First-principles data

At the r2SCAN level, a regular Si-Si bond with added OH near the interface of nitrided SiO2 on Si(001) (1.2 Å into the Si from interface 1) (remark: one site in one model; a metastable level in HSE06; a lower structure may be missing; its rebonding leaves an atom further out short of a bond; the defect moves or rebonds away from this site; the same calculation in HSE06 missed its lab check) shows a transition level above valence band of Si (0/-1) of 0.65 eV.
According to TASK, a Si vacancy near the interface of Si4O5N2 on Si(001) (0.6 Å into the Si from interface 2, at a site bonded to 2 O + 2 Si) (remark: one site in one model; one charge is only metastable; includes a wider rearrangement of the stack; its rebonding leaves an atom further out short of a bond; the same calculation in HSE06 missed its lab check) has a transition level above valence band of Si (+2/0) of -0.78 eV.
At the r2SCAN level, H interstitial close to the Si(001)/HfSiO4 interface (0.6 Å into the Si from interface 1, the upper (001) face of Si against HfSiO4, bonded to 1 O at charge +1, bonded to 2 Hf at charge -1) (remark: one site in one model; one charge is only metastable; its depth differs with its charge; the same calculation in HSE06 missed its lab check) shows a transition level above valence band of Si (+1/0) of 1.51 eV and a transition level above valence band of Si (+1/-1) of 0.85 eV.
At the TASK level, a near-interface Si vacancy in Si3N4/Si(001) (9.3 Å into Si from interface 1, 4-fold Si-coordinated site) (remark: one site in one model; the defect moves or rebonds away from this site; the carrier is trapped on other atoms nearby; the same calculation in HSE06 missed its lab check) shows a transition level above valence band of Si (-1/-2) of 0.86 eV.
According to HSE06, a Si vacancy near the interface in a ZrO2/SiO2/Si(001) stack (4-fold Si-coordinated site in Si, 1.7 Å away from interface 1, where the upper Si(001) face meets SiO2) (remark: one site in one model; a nearby site is lower; a lower state of another sort isn't counted; the defect moves or rebonds away from this site; includes a wider rearrangement of the stack; this method missed its lab check) has a transition level above valence band of Si (+1/0) of 0.37 eV, a transition level below conduction band of Si (+1/0) of 0.75 eV, a transition level above valence band of amorphous SiO2 (+1/0) of 4.34 eV, a transition level below conduction band of amorphous SiO2 (+1/0) of 3.13 eV, a transition level above valence band of amorphous ZrO2 (+1/0) of 3.47 eV and a transition level below conduction band of amorphous ZrO2 (+1/0) of 1.60 eV.
At the HSE06 level, missing O atom near the interface of an Al2O3 film on Si(001) (1.0 Å into amorphous Al2O3 from interface 2 = lower (001) Si face against Al2O3, 2 Al + 1 Si coordinated site) (remark: one site in one model; one charge is only metastable; a nearby site is lower; a lower state of another sort isn't counted; this method missed its lab check) shows a transition level above valence band of Si (+1/0) of -0.76 eV, a transition level below conduction band of Si (+1/0) of 1.88 eV, a transition level above valence band of amorphous Al2O3 (+1/0) of 2.59 eV and a transition level below conduction band of amorphous Al2O3 (+1/0) of 2.85 eV.
According to TASK, a Si DB (back bonds: 2 Si, 1 O) + S near the HfO2/Si(001) interface (interface 1 (HfO2 on the upper Si(001) face), 0.5 Å into the Si) (remark: one site in one model; a lower structure may be missing; the passivant also bonds to other atoms; the defect moves or rebonds away from this site; the same calculation in HSE06 missed its lab check) has a transition level above valence band of Si (+1/-1) of 0.05 eV.